Simulation summary

compound & system & functional & remark & result \\
\hline
bare (110) face of tungsten & reaction Hf(NMe2)4 → C8H23HfN4* + H* (by C-H scission; Hf(NMe2)4 = tetrakis(dimethylamido)hafnium) at a full inhibitor layer of FC6H4NH2 (bound by FC6H4NH2 → C6H5NF* + ½ H2; 2.7 per nm²), less one molecule per cell,, lateral cell area: 1.48 nm² & rev-vdW-DF2//r2SCAN+rVV10 & not checked against measurements & transition-state energy (relative to the separated reactants) -0.65 eV; activation barrier (from the adsorbed state) 0.23 eV; shift of the transition-state energy by the inhibitor (inhibited less uninhibited surface, each at its best site) 2.39 eV; reaction energy (from the separated reactants to the adsorbed products) -1.51 eV \\
bare (0001) face of ruthenium & reaction Cu(dmap)2 → C10H23CuN2O2* + H* (by C-H scission; Cu(dmap)2 = bis(1-dimethylamino-2-propoxo)copper), lateral cell area 1.57 nm², under 10 Pa of gas & transition-state theory on rev-vdW-DF2//r2SCAN+rVV10 & this method missed its lab check on sticking probabilities; assumes that the H is carried off; other bonds change too; the adsorbed molecule has a nearly broken bond & log10 of the net rate per site in s⁻¹, ignoring competing reactions (150 °C) 4.2; log10 of the net rate per site in s⁻¹, ignoring competing reactions (250 °C) 4.1; log10 of the net rate per site in s⁻¹, ignoring competing reactions (350 °C) 4.1; log10 of the net rate per site in s⁻¹, ignoring competing reactions (450 °C) 4.1 \\
hydroxylated m-HfO2(-111) (2.3 terminal OH/nm², 2.3 bridging OH/nm²) & reaction Mo(CO)6 → Mo(CO)5* + CO, lateral cell area: 1.31 nm² & ωB97M-V//r2SCAN+rVV10 & r2SCAN+rVV10 missed its lab check on barriers & activation barrier (from the adsorbed state) 1.30 eV; transition-state energy (relative to the separated reactants) 0.34 eV \\
amorphous SiO2 with 4.1 OH/nm² & reaction O-H* + MoCl5 → O-MoCl4* + HCl at a full inhibitor layer of (dimethylamino)dimethyl(octyl)silane (bound by SiMe2(nOct)(NMe2) + H* → SiC10H23* + C2H7N; 2.8 per nm²), lateral cell area: 1.45 nm² & HSE06-D3(BJ)//r2SCAN+rVV10 & not checked against measurements; one patch of a glass that a learned potential made; the slab has a lower form & reaction energy (from the separated reactants to the adsorbed products) 2.35 eV \\
O-covered TiN(111) (1 ML O in the sites the next N layer would occupy), 1/3 of the O carrying H & reaction O-H* + HfCl4 → O-HfCl3* + HCl at a full inhibitor layer of 3-hexyne (bound by hexyne + H* → C6H11*; 3.1 per nm²), less one molecule per cell,, lateral cell area 1.62 nm², under 10 Pa of gas & transition-state theory on optB88-vdW//r2SCAN+rVV10 & not checked against measurements; with estimated vibrations & Arrhenius activation energy of desorption of the gaseous product (250 °C) 0.35 eV; log10 of the rate constant of desorption of the gaseous product in s⁻¹ (250 °C) 11.0 \\